Calculated properties

With r²SCAN, we obtain for rhombohedral Cr$_{2}$Se$_{3}$ a 3d-projected electron count per Cr site in the occupied bands of 4.7, a band center ε_3d − E$_{F}$ of occupied Cr states of -2.39 eV, a 4p-projected electron count per Se site in the occupied bands of 4.6 and a band center ε_4p − E$_{F}$ of occupied Se states of -3.11 eV.

Calculations on BaSrCa2Rh [P4/mmm] with r²SCAN yield a width of the hyperbolic region of 0.00 eV and an average imaginary part of the interband relative permittivity (800–2500 nm) of 21.

With r²SCAN, we obtain for MgHfCu$_{2}$ [Fm$\bar{3}$m] a Fermi-level density of states g(E$_{F}$) in the presence of SOC of 0.42 per eV per atom and a cohesive energy including spin-orbit coupling of 4.03 eV per atom.

Calculations on Cs$_{2}$K$_{3}$TlBr$_{6}$ [C2/m] with r2SCAN+rVV10 shifted to the HSE06 gap yield a principal index of refraction at λ = 589 nm with vibration direction 47° from c of 1.74, an index of refraction along b at a wavelength of 589 nm of 1.74 and a n (λ = 589 nm, E at 33° to a) of 1.76.

With r2SCAN+U, we obtain for Ra$_{2}$MnPuO$_{6}$ [Fmmm] an E above hull of 17 meV per atom, a density of 9.25 g/cc and a ΔE$_{f}$ with SOC of -2.945 eV per atom.

Calculations on Ba$_{6}$P$_{2}$NBr$_{3}$ [C2/m] with r2SCAN+rVV10 shifted to the HSE06 gap yield a theoretical absorption onset energy minus bandgap of 0.11 eV, an optical absorption edge at 10 μm⁻¹ (direct transitions only) of 2.65 eV, an optical absorption coefficient for vertical transitions at a wavelength of 589 nm of 2.8 per μm and an ideal PCE at 0.5 μm absorber thickness (direct transitions only) of 21.2 %.

Calculations on Rh$_{4}$GeAs$_{3}$ [Pm] with r²SCAN yield an ε$_{1}$ at 633 nm of 12 and an optical dielectric constant (imaginary part, 633 nm) of 23.

With r²SCAN, we obtain for CaH4P2O8 [P-1] a B$_{0}$ of 25 GPa.

Calculations on MgCr$_{2}$Sb$_{2}$(PO$_{4}$)$_{4}$ [P$\bar{1}$] with r2SCAN+U yield an unsigned on-site spin magnetic moment (Cr, w/ SOC) of 3.08 Bohr magnetons and a total spin moment M$_{spin}$ with spin–orbit coupling (SOC) of 8.00 μB per formula unit.

Calculations on Mn5VCl12 [C2/m] with r2SCAN+U+rVV10 shifted to the HSE06 gap yield an optical absorption edge at 1 μm⁻¹ (direct transitions only) of 4.12 eV, a theoretical absorption onset energy minus bandgap of 0.52 eV, an optical absorption edge at 10 μm⁻¹ (direct transitions only) of 6.58 eV, an optical absorption coefficient for vertical transitions at a wavelength of 589 nm of 0.00 per μm and an ideal PCE at 0.5 μm absorber thickness (direct transitions only) of 0.0 %.

Calculations on Sr$_{2}$Ir$_{4}$GaSn$_{3}$ [P$\bar{4}$m2] with r²SCAN yield a Fermi-level density of states g(E$_{F}$) in the presence of SOC of 0.45 per eV per atom.

With r²SCAN, we obtain for BaGa$_{4}$O$_{7}$ [Pmn2$_{1}$] a CBM effective mass of 0.36 m_0.